First-principles data

As1 In3 P2 (I-4m2); PBE+D3(BJ) (remark: doubtful: the gap is so narrow that the bands may be crossed or inverted); calculated electronic band gap: 0.06 eV
dizirconium silicide (I4/mcm), point defect Hf_Zr, substituted fraction x = 1/16; DFT-LDA; mean density of states in a window of roughly ±0.4 eV centred on E_F: 0.570 states/eV per atom
Cd1 F6 Pt1 (R-3), point defect Ga_Cd, substituted fraction x = 1/4; LAK (remark: doubtful); net spin magnetisation per cell: 1 μ_B
ordered PbS₀.₈Se₀.₂ (C2/m), neutral point defect Liᵢ, 30-atom supercell; DFT-LDA; calculated E_gap (HOMO-LUMO): 0.000 eV
Sb1 Ti3 (Pm-3n), neutral point defect V_Ti, 32-atom supercell; GGA-PBEsol; mean radial displacement of the defect's first coordination shell (positive outward): 0.007 Å; largest host-atom relaxation distance: 0.220 Å
Ag1 Au2 Sn1 (P-6m2), (11-20) surface plane, 4.2 Å thick; PBE+D3(BJ) (remark: doubtful: it includes the strain energy of another functional's geometry); surface energy per unit area: 1.04 J/m2
ordered W₀.₇₅Mo₀.₂₅Ge₀.₂₅Si₁.₇₅ (Cm), neutral point defect V_Si (site 7 of 7), relative to the pure elements, supercell of 36 atoms; GGA-PBEsol; E_form: 2.92 eV
Mg3Zn3TeSe5 (P31m); AM05; electron effective mass m*: 0.14 mₑ
Sb1 Sc1 Se1 Te2 (R3m); PBE+D3(BJ); mean atomic volume: 27.7 Å3/atom
C2 Nb1 Ti1 (R-3m), (11-20) surface plane, 6.2 Å thick; GGA-PBEsol; mean nearest-neighbor separation: 2.073 Å; film thickness measured between the outermost atomic centers: 4.592 Å; minimum interatomic distance: 2.031 Å
Al1 K1 O6 Ti2 (Amm2), (110) surface plane, 4.3 Å thick; HSE; IP: 7.39 eV
Bi1 Sc3 Se2 Te4, 2D sheet; GGA-PBE; mean nearest-neighbor separation: 2.841 Å; thickness between the outermost atoms: 6.925 Å; lattice parameter a: 4.088 Å; unit-cell parameter b: 7.190 Å; average nearest-neighbor distance around Sc (CN = 6): 2.879 Å